Compound & Symmetry & Case & Functional & Remark & Step energy per repeat unit along the edge [meV] & Step formation energy β per unit length [meV/Å] \\
\hline
W & No. 229 & [$\bar{1}$11] step on the (211) surface, no reconstruction, monolayer-high, from the (734) vicinal surface with 15.6 Å wide terraces & DFT (PBEsol) & the same calculation in r2SCAN+rVV10 missed its lab check; not converged with the slab's thickness or the k-mesh & 187 & 68.4 \\